Calculated properties

CdLiPO4 (Pna2_1, orthorhombic) | r²SCAN | electron density of states mass 0.47 m_e | effective density of conduction states at 300 K 8e+18 per cm³ | distance to the next conduction band 1.32 eV | hole mass 3.3 m_e | hole density of states mass 7.7 m_e | effective density of valence states at 300 K 5.4e+20 per cm³
NpCe2Na2S6 (C2/m, monoclinic) | r2SCAN+rVV10 | electron density of states mass 15 m_e | effective density of conduction states at 300 K 1.5e+21 per cm³ | distance to the next conduction band of its spin 0.00 eV | distance to the conduction bottom of the other spin 0.70 eV | hole mass 23 m_e | hole density of states mass 11 m_e
BeHgTe2 (P-4m2, tetragonal) | r2SCAN+rVV10 | electron density of states mass 0.26 m_e | effective density of conduction states at 300 K 3.4e+18 per cm³ | distance to the next conduction band 1.46 eV | hole mass 0.39 m_e | hole density of states mass 0.82 m_e | effective density of valence states at 300 K 1.9e+19 per cm³
nickelic sulfate (Ni2(SO4)3) (R-3, rhombohedral) | r2SCAN+U | electron density of states mass 13 m_e | effective density of conduction states at 300 K 1.1e+21 per cm³ | distance to the next conduction band of its spin 0.00 eV | hole mass 7.7 m_e | hole density of states mass 13 m_e | effective density of valence states at 300 K 1.2e+21 per cm³